First-principles data

LaTiOsO6 (space group P312)
functional: r2SCAN shifted to the HSE06 gap
direct-transition absorption onset at α = 1 × 10⁴ cm⁻¹: 2.85 eV
theoretical absorption onset energy minus bandgap: 0.08 eV
direct-transition absorption onset at α = 10 × 10⁴ cm⁻¹: 3.20 eV
direct contribution to the absorption coefficient at 589 nm: 0.00 per μm
ideal solar cell efficiency for a 0.5 μm thick absorber with direct absorption only: 5.4 %

monoclinic C$_7$H$_5$I$_2$O$_2$Re (space group C2/m)
functional: r2SCAN+rVV10 shifted to the HSE06 gap
direct-transition absorption onset at α = 1 × 10⁴ cm⁻¹: 3.15 eV
theoretical absorption onset energy minus bandgap: 0.26 eV
direct-transition absorption onset at α = 10 × 10⁴ cm⁻¹: 3.34 eV
direct contribution to the absorption coefficient at 589 nm: 0.00 per μm
ideal solar cell efficiency for a 0.5 μm thick absorber with direct absorption only: 3.6 %

triclinic C$_{10}$H$_{14}$CdN$_8$O$_2$ (space group P$\bar{1}$)
functional: r2SCAN+rVV10 shifted to the HSE06 gap
direct-transition absorption onset at α = 1 × 10⁴ cm⁻¹: 6.14 eV
theoretical absorption onset energy minus bandgap: 0.12 eV
direct-transition absorption onset at α = 10 × 10⁴ cm⁻¹: 6.24 eV
direct contribution to the absorption coefficient at 589 nm: 0.00 per μm
ideal solar cell efficiency for a 0.5 μm thick absorber with direct absorption only: 0.0 %

monoclinic Cu1 Na4 O6 Te1 (space group C2/c)
functional: r2SCAN shifted to the HSE06 gap
direct-transition absorption onset at α = 1 × 10⁴ cm⁻¹: 3.92 eV
theoretical absorption onset energy minus bandgap: 0.20 eV
direct-transition absorption onset at α = 10 × 10⁴ cm⁻¹: 4.20 eV
direct contribution to the absorption coefficient at 589 nm: 0.00 per μm
ideal solar cell efficiency for a 0.5 μm thick absorber with direct absorption only: 0.1 %

monoclinic Cl1 O8 P2 U1 (space group C2/m)
functional: r2SCAN shifted to the HSE06 gap
direct-transition absorption onset at α = 1 × 10⁴ cm⁻¹: 3.36 eV
theoretical absorption onset energy minus bandgap: 0.27 eV
direct-transition absorption onset at α = 10 × 10⁴ cm⁻¹: 3.62 eV
direct contribution to the absorption coefficient at 589 nm: 0.00 per μm
ideal solar cell efficiency for a 0.5 μm thick absorber with direct absorption only: 1.9 %

monoclinic B4 Ba2 S13 Sr5 (space group C2/c)
functional: r2SCAN shifted to the HSE06 gap
direct-transition absorption onset at α = 1 × 10⁴ cm⁻¹: 3.64 eV
theoretical absorption onset energy minus bandgap: 0.15 eV
direct-transition absorption onset at α = 10 × 10⁴ cm⁻¹: 3.97 eV
direct contribution to the absorption coefficient at 589 nm: 0.00 per μm
ideal solar cell efficiency for a 0.5 μm thick absorber with direct absorption only: 0.9 %

C16H8O10Sc2 (space group I4122)
functional: r2SCAN+rVV10 shifted to the HSE06 gap
direct-transition absorption onset at α = 1 × 10⁴ cm⁻¹: 4.11 eV
theoretical absorption onset energy minus bandgap: 0.05 eV
direct-transition absorption onset at α = 10 × 10⁴ cm⁻¹: 4.37 eV
direct contribution to the absorption coefficient at 589 nm: 0.00 per μm
ideal solar cell efficiency for a 0.5 μm thick absorber with direct absorption only: 0.0 %

monoclinic silver chromite (space group P2/c)
functional: r2SCAN+U shifted to the HSE06 gap
direct-transition absorption onset at α = 1 × 10⁴ cm⁻¹: 3.47 eV
theoretical absorption onset energy minus bandgap: 0.36 eV
direct-transition absorption onset at α = 10 × 10⁴ cm⁻¹: 3.83 eV
direct contribution to the absorption coefficient at 589 nm: 0.00 per μm
ideal solar cell efficiency for a 0.5 μm thick absorber with direct absorption only: 1.3 %